Simulation summary

TaN (#187), Si solute, element-rich limits at μ$_i$ = μ$_i$(pure element) or where a vacancy formation energy reaches zero, other compounds neglected
functional: PBEsol on r2SCAN geometries
remark: the same calculation in r2SCAN missed its lab check; this route is in doubt
activation energy for Ta-vacancy-mediated diffusion at equilibrium under Ta-rich conditions, referenced to the most stable site: 6.80 eV
equilibrium E$_a$ for Ta-vacancy-assisted diffusion from the ground-state site, N-rich: 3.77 eV

reaction Sc(MeCp)3(g) + 3 Al(C2H5)3(g) → Al3Sc(s) + 3 cyclo[C(CH2)CHCHCHCH](g) + 9 C2H4(g) + 6 H2(g)
functional: RPBE//rev-vdW-DF2
remark: this method missed its lab check, putting depositions too far uphill
reaction energy without zero-point or thermal corrections: 11.27 eV
Gibbs reaction energy at 200 °C, all gases at 1 bar each: 0.75 eV
Gibbs reaction energy at 300 °C, all gases at 1 bar each: -1.07 eV
Gibbs reaction energy at 400 °C, all gases at 1 bar each: -2.88 eV